Computed values

We ran r2SCAN+rVV10 on amorphous Al47Si35Ti11Ba7 oxide (remark: a learned potential made the glass) and found that its harmonic lattice specific heat CV at 500 K is 0.853 J/(g K) and its harmonic lattice specific heat CV at 600 K is 0.900 J/(g K).

When non-crystalline aluminum zirconium silicon lithium oxide (Al0.73Zr0.1Si0.09Li0.08O1.515) is calculated with r2SCAN+rVV10 (remark: a learned potential made the glass), the harmonic lattice specific heat CV at 500 K is 0.932 J/(g K) and the harmonic lattice specific heat CV at 600 K is 0.981 J/(g K).